Formula; Symmetry; Method; Result
monoclinic Sr2Ag2RuO6; C2/m; r2SCAN; "number of 4d electrons per silver atom in filled states 9.7; silver 4d band centre (filled states only, Fermi level at zero) -2.85 eV; number of 4d electrons per ruthenium atom in filled states 5.4; ruthenium 4d band centre (filled states only, Fermi level at zero) -4.74 eV; number of 2p electrons per oxygen atom in filled states 5.0; oxygen 2p band centre (filled states only, Fermi level at zero) -2.87 eV"
anti-K2NiF4-type Ba4Sb2O; -; GW (G₀W₀@r²SCAN); "computed min. direct gap 1.51 eV; QP weight at the VBM 0.76; quasiparticle renormalization factor Z at the CBM 0.78; computed band gap with SOC 1.33 eV; computed min. direct gap (incl. SOC) 1.33 eV"